Simulation summary

With r²SCAN, we obtain for the neutral In(P) defect (site 1 of 4) in rhombohedral ordered In0.25Al0.75P (R3m) (32-atom cell, chemical potentials of the pure elements) (remark: doubtful) a defect formation enthalpy ΔHf of 3.06 eV.

With r²SCAN+SOC, we obtain for the neutral Vac(Cu) defect (4-fold site) in tetragonal Cu6Sr2As5 (I4/mmm) (26-atom cell, chemical potentials of the pure elements) (remark: doubtful: it includes the strain energy of another functional's geometry) a defect formation enthalpy ΔHf of -0.09 eV.

Calculations on the neutral Vac(N) defect in rhombohedral Hf2CN (R3m) (28-atom cell, chemical potentials of the pure elements) with r²SCAN+SOC (remark: doubtful: it includes the strain energy of another functional's geometry) yield a defect formation enthalpy ΔHf of 4.55 eV.

Calculations on a neutral In-on-Zn antisite in ZnInNO (Pca21) (32-atom cell, from the pure elements) with r²SCAN yield a defect formation enthalpy ΔHf of 0.69 eV.

Calculations on the neutral Vac(Pd) defect (5-fold site) in tetragonal Ga4CuPd3Y2 (P-4m2) (30-atom cell, chemical potentials of the pure elements) with r²SCAN yield a defect formation enthalpy ΔHf of 1.68 eV.

Calculations on a neutral H interstitial in MgY3Sc3Se8 (R-3m) (30-atom cell, from the pure elements) with DFT-LDA (remark: doubtful: it includes the strain energy of another functional's geometry) yield a defect formation enthalpy ΔHf of 0.02 eV.

Calculations on the neutral Vac(Ga) defect (next to 4 Sb) in rhombohedral ordered In0.5Ga1.5NSb (R3m) (32-atom cell, chemical potentials of the pure elements) with HSE (remark: doubtful: it includes the strain energy of another functional's geometry) yield a defect formation enthalpy ΔHf of -0.38 eV.

Calculations on the neutral Vac(Ge) defect (site 4 of 10) in monoclinic Ge10SiC (Cm) (36-atom cell, chemical potentials of the pure elements) with AM05 (remark: doubtful: it includes the strain energy of another functional's geometry) yield a defect formation enthalpy ΔHf of 2.16 eV.

With r²SCAN, we obtain for a neutral S vacancy (site 3 of 4) in NbMoS2Se2 (Pm) (24-atom cell, from the pure elements) (remark: doubtful: it includes the strain energy of another functional's geometry) a defect formation enthalpy ΔHf of 3.50 eV.

Calculations on a neutral Fe vacancy (site 2 of 4) in Fe13Si3 (Pm-3m) (32-atom cell, Fe-rich) with MACE-MPA-0 (machine-learned potential) yield a defect formation enthalpy ΔHf of 2.25 eV.

Calculations on the neutral Vac(Se) defect (site 3 of 3) in hexagonal ordered W0.5Mo0.5S0.5Se1.5 (P-6m2) (36-atom cell, chemical potentials of the pure elements) with rVV10 yield a defect formation enthalpy ΔHf of 2.62 eV.

With r²SCAN+rVV10, we obtain for a neutral O vacancy (next to 2 Bi and 1 Pt) in NiPtBi2O8 (P2/m) (24-atom cell, from the pure elements) a defect formation enthalpy ΔHf of 2.42 eV.

With r²SCAN, we obtain for the neutral O(i) defect in cubic Zn3Pt (Pm-3m) (Pt-rich environment, 32 atoms per supercell) (remark: doubtful) a defect formation enthalpy ΔHf of -1.67 eV.

Calculations on the neutral Vac(Si) defect in tetragonal ordered Sn0.25Ge0.5Si0.25Se2 (P-4) (48-atom cell, chemical potentials of the pure elements) with GGA-PBEsol yield a defect formation enthalpy ΔHf of 3.20 eV.

Calculations on the neutral Vac(Nb) defect in monoclinic NbHfLaN3 (P2_1/m) (24-atom cell, chemical potentials of the pure elements) with HSE (remark: doubtful: it includes the strain energy of another functional's geometry) yield a defect formation enthalpy ΔHf of 3.05 eV.

With optB88-vdW, we obtain for the neutral Vac(Zr) defect (site 1 of 3) in trigonal ordered Hf0.25Zr0.75S1.75Se0.25 (P3m1) (36-atom cell, chemical potentials of the pure elements) (remark: doubtful: it includes the strain energy of another functional's geometry) a defect formation enthalpy ΔHf of 7.48 eV.

With HSE, we obtain for the neutral Li(Nb) defect in monoclinic NbLi5O5 (C2/c) (44-atom cell, chemical potentials of the pure elements) a defect formation enthalpy ΔHf of 12.80 eV.

With PET-MAD-S 1.6 (machine-learned potential), we obtain for the neutral Sn(i) defect in monoclinic BiSn5Mg6 (C2/m) (24-atom cell, chemical potentials of the pure elements) a defect formation enthalpy ΔHf of 1.79 eV.

With r²SCAN, we obtain for the neutral Vac(Zn) defect in tetragonal ZnMoZrHf (P4mm) (32-atom cell, chemical potentials of the pure elements) a defect formation enthalpy ΔHf of 1.85 eV.

With HSE, we obtain for the neutral Vac(Se) defect (next to 1 Pb and 5 Sn) in monoclinic Sn4PbSe5 (C2/m) (30-atom cell, chemical potentials of the pure elements) (remark: doubtful: it includes the strain energy of another functional's geometry) a defect formation enthalpy ΔHf of 2.12 eV.

Calculations on the neutral Ge(i) defect in rhombohedral ordered Sn0.5Ge0.5 (R3m) (Sn-rich environment, 32 atoms per supercell) with rSCAN (remark: doubtful: it includes the strain energy of another functional's geometry) yield a defect formation enthalpy ΔHf of 2.85 eV.

Calculations on the neutral Vac(Nb) defect in trigonal ordered Ta1.75Nb0.25N (P3m1) (48-atom cell, chemical potentials of the pure elements) with HSE (remark: doubtful: it includes the strain energy of another functional's geometry) yield a defect formation enthalpy ΔHf of 2.93 eV.

With GGA-PBEsol, we obtain for the neutral As(i) defect in rhombohedral ordered In0.5Ga0.5As (R3) (32-atom cell, chemical potentials of the pure elements) a defect formation enthalpy ΔHf of 1.99 eV.

Calculations on the neutral Vac(Rh) defect (site 5 of 5) in tetragonal AlCuRh14 (P4/mmm) (32-atom cell, chemical potentials of the pure elements) with vdW-DF3-opt1 (remark: doubtful: it includes the strain energy of another functional's geometry) yield a defect formation enthalpy ΔHf of 1.89 eV.

With SOGGA, we obtain for the neutral Pt(Cu) defect (site 1 of 3) in rhombohedral Cu5Pt3 (R-3m) (Cu-rich environment, 32 atoms per supercell) (remark: doubtful: it includes the strain energy of another functional's geometry) a defect formation enthalpy ΔHf of 0.20 eV.

Calculations on a neutral Sc vacancy in Mg9LaSc2 (C2/m) (36-atom cell, from the pure elements) with PET-OMAD-S (machine-learned potential) yield a defect formation enthalpy ΔHf of 1.59 eV.

Calculations on the neutral Vac(Ti) defect in tetragonal Pd2TiSc (P4/mmm) (32-atom cell, chemical potentials of the pure elements) with HSE (remark: doubtful: it includes the strain energy of another functional's geometry) yield a defect formation enthalpy ΔHf of 1.54 eV.

Calculations on the neutral Vac(Fe) defect in tetragonal NiPt2Fe (P4mm) (32-atom cell, chemical potentials of the pure elements) with PET-OMat-S (machine-learned potential) yield a defect formation enthalpy ΔHf of 1.74 eV.

Calculations on the neutral Vac(S) defect (site 6 of 8) in triclinic MoW2TaS8 (P1) (24-atom cell, chemical potentials of the pure elements) with PET-OMat-S (machine-learned potential) (remark: doubtful: it includes the strain energy of another functional's geometry) yield a defect formation enthalpy ΔHf of 2.84 eV.

With HSE, we obtain for a neutral Tl-on-Sn antisite in TlSnCl3 (R-3) (30-atom cell, from the pure elements) (remark: doubtful: it includes the strain energy of another functional's geometry) a defect formation enthalpy ΔHf of 0.55 eV.

With PET-OMat-S (machine-learned potential), we obtain for the neutral H(i) defect in orthorhombic PtTaTe5 (Cmcm) (42-atom cell, chemical potentials of the pure elements) (remark: doubtful: it includes the strain energy of another functional's geometry) a defect formation enthalpy ΔHf of 0.77 eV.

Calculations on the neutral Vac(N) defect in tetragonal Y4CNO2 (I4/mmm) (32-atom cell, chemical potentials of the pure elements) with MS0 (remark: doubtful: it includes the strain energy of another functional's geometry) yield a defect formation enthalpy ΔHf of 3.88 eV.